{"compound": "the reaction CF* → C* + F* on Rh(100)", "method": "harmonic transition-state theory on r²SCAN+rVV10//rev-vdW-DF2", "remark": "the same calculation in rev-vdW-DF2 missed its lab check on barriers", "log10 of the rate constant of the forward reaction in s⁻¹ at 200 °C": 3.1, "log10 of the rate constant of the forward reaction in s⁻¹ at 300 °C": 4.9, "log10 of the rate constant of the forward reaction in s⁻¹ at 400 °C": 6.2, "log10 of the site-normalized backward rate constant in s⁻¹ at unit coverages, 300 °C": -0.9}
{"compound": "the reaction BHN(C(CH3)(NCH3))(CH3)* → BN(C(CH3)(NCH3))(CH3)* + H* on Ru(10-11)", "method": "harmonic transition-state theory on r²SCAN+rVV10//rev-vdW-DF2", "remark": "the same calculation in rev-vdW-DF2 missed its lab check on barriers", "log10 of the rate constant of the forward reaction in s⁻¹ at 200 °C": 12.9, "log10 of the rate constant of the forward reaction in s⁻¹ at 300 °C": 12.9, "log10 of the rate constant of the forward reaction in s⁻¹ at 400 °C": 13.0, "log10 of the site-normalized backward rate constant in s⁻¹ at unit coverages, 300 °C": 7.3}